Crystal	System	Theory	Remark	Result
α-cristobalite SiO2(101) with a single-silanol surface concentration of 4.9 × 10¹⁴ cm⁻²	reaction O-B(OiPr)2* + H2O → O-B(OH)(OiPr)* + iPrOH (co-reactant's ligand exchange; following O-H* + B(OiPr)3 → O-B(OiPr)2* + iPrOH; the grafted B is bonded to one O of the surface), 1.63 nm² supercell	HSE06-D3(BJ)//r2SCAN+rVV10	not checked against measurements	initial-state adsorption energy ΔE_ads (negative if energetically favourable) -0.62 eV; reaction energy after byproduct desorption, relative to the separated reactants 0.49 eV; overall reaction energy at the most favourable site found (isolated reactants → isolated products) 0.16 eV; pre-desorption reaction energy E_rxn (vs. separated reactants) -0.38 eV; volatile by-product desorption energy 0.87 eV
H-covered Ge(001)-2×1	reaction Si2H6(g) + H* → Si2H5* + H2(g) (exchange with a surface group; the molecule's Si atom gives one of its own H atoms to the leaving group, and takes the surface's) at a surface Ge atom, 2.56 nm² cell	r2SCAN+rVV10	not checked against measurements	binding energy before reaction (negative if bound) -0.37 eV; net reaction energy including product desorption, from separated reactants to separated products -0.46 eV; pre-desorption reaction energy, from separated reactants to adsorbed products -0.50 eV; energy of desorption of the gaseous product 0.05 eV
clean Si(001)-(2×1) surface	reaction Si(SiH3)4(g) → Si(SiH3)3* + SiH3* (dissociative adsorption; the two halves go to facing atoms of two dimer rows) at whichever two nearby dimer atoms give the lowest path (bare Si and bare Si), 2.36 nm² surface cell	RPBE//r2SCAN+rVV10	not checked against measurements	binding energy before reaction (negative if bound) 0.16 eV; E_rxn at the most stable site found (product vs. separated reactants) -1.52 eV
β-Si3N4(0001) with 6.0 NH2 and 6.0 NH per nm²	reaction N-H* + AlHMe2 → N-AlMe2* + H2 (first ligand exchange), 1.50 nm² cell	rev-vdW-DF2//r2SCAN+rVV10	not checked against measurements	initial-state adsorption energy ΔE_ads (negative if energetically favourable) -1.49 eV; reaction energy after byproduct desorption, relative to the separated reactants -1.10 eV; overall reaction energy at the most favourable site found (isolated reactants → isolated products) -1.41 eV; pre-desorption reaction energy E_rxn (vs. separated reactants) -1.15 eV; volatile by-product desorption energy 0.06 eV